DFT results

1. SrRhCuAs2 [I-4m2]: r²SCAN incompressibility 52 GPa
2. tetragonal Sr3BN3 [P4/mmm]: r²SCAN incompressibility 72 GPa
3. hexagonal La3ZnGaSe7 [P63]: r2SCAN+rVV10 incompressibility 53 GPa
4. hexagonal Sc2ZrO [P63/mmc]: r²SCAN incompressibility 106 GPa